DFT results

Calculations on thermal atomic layer deposition of NiSi2 on the silicon-terminated (111) surface of NiSi2 from Ni(TMEDA)Cl2 followed by SiH3CH3 (doses: 10 Pa for 2 s then 100 Pa for 10 s, with 5 s purges, tmeda: tetramethylethylenediamine) with a mean-field microkinetic model on optB88-vdW//rev-vdW-DF2 (worse than guessing on published processes) (remark: this model missed its lab check; growth from the precursor alone may be false; the model has no sink for the precursor's carbon, so any that stays limits growth; some by-products' volatility is assumed; saturation is unsure, as dense layers rebuild the surface; no growth of NiSi2; that may be false, as this functional puts deposition too far uphill) yield a net areal density of Ni atoms added per cycle at 100 °C of 0.00 atoms/nm² and a net areal density of Si atoms added per cycle at 100 °C of 0.00 atoms/nm². With a mean-field microkinetic model on r2SCAN+rVV10//rev-vdW-DF2 (worse than guessing on published processes), we obtain for thermal ALD of NiSi on Ni/Si-terminated NiSi(111) from Ni(iPr-amd)2, then SiH3Cl (doses: 10 Pa for 2 s then 100 Pa for 10 s, with 5 s purges, iPr-amd: N,N'-diisopropylacetamidinate) (remark: this model missed its lab check; growth from the precursor alone may be false; the precursor already loosens a ligand as it lands; the model has no sink for the precursor's carbon, so any that stays limits growth; some by-products' volatility is assumed; no growth of NiSi, with solid C favoured; that may be false, as this functional puts deposition too far uphill; not yet steady) a net areal density of Ni atoms added per cycle at 200 °C of 0.00 atoms/nm² and a net areal density of Si atoms added per cycle at 200 °C of 0.00 atoms/nm². Calculations on thermal atomic layer deposition of Ni2Si on the Ni-terminated (100) surface of δ-Ni2Si (lattice parameters b < a < c) by sequential exposure to NiCl2 and Si3H8 (doses: 10 Pa for 2 s then 100 Pa for 10 s, with 5 s purges) with a mean-field microkinetic model on optB88-vdW//rev-vdW-DF2 (worse than guessing on published processes) (remark: this model missed its lab check; growth from the precursor alone may be false; some by-products' volatility is assumed; saturation is unsure, as dense layers rebuild the surface; self-limited growth, off the film's composition; the amount may depend on the film's assumed reach) yield a net areal density of Ni atoms added per cycle at 100 °C of 18 atoms/nm² and a net areal density of Si atoms added per cycle at 100 °C of 36 atoms/nm².